Calculated properties

B2 AuZn, neutral missing zinc atom, 32-atom cell, Au-rich / MACE-MPA-0 (machine-learned potential) / E_f: 0.11 eV
half-Heusler TaRuSb, neutral missing antimony atom, 24-atom cell, from the pure elements / DFT-PBE (remark: doubtful: it includes the strain energy of another functional's geometry) / E_f: 4.88 eV
ordered Hf0.25Zr0.75C (Pm-3m, cubic), neutral missing carbon atom (next to 2 Hf and 4 Zr), 32-atom cell, from the pure elements / PET-MAD-S 1.6 (machine-learned potential) / E_f: 1.16 eV
GaSe, neutral Se-on-Ga antisite in a sheet, 36-atom cell, Se-rich / DFT-PBEsol / E_f: 1.85 eV
WMoS3Te (P3m1), neutral W vacancy (next to 6 S), 36-atom cell, from the pure elements / PBE+D3(BJ) / E_f: 5.70 eV
ordered Ga0.5Al0.5As0.5Sb0.5 (Pm, monoclinic), neutral antisite aluminum on the arsenic sublattice (site 1 of 4), 32-atom cell, from the pure elements / PET-OMat-S (machine-learned potential) / E_f: 2.38 eV
Mg6As2BiSb (C2), neutral Sb-on-As antisite (site 1 of 2), 30-atom cell, from the pure elements / DFT (LDA) (remark: doubtful: it includes the strain energy of another functional's geometry) / E_f: 0.47 eV
ordered Na0.5K0.5Cl (P4/mmm, tetragonal), neutral missing chlorine atom (next to 4 K and 2 Na), 32-atom cell, from the pure elements / PET-OMat-S+D3(BJ) (machine-learned potential) / E_f: 4.56 eV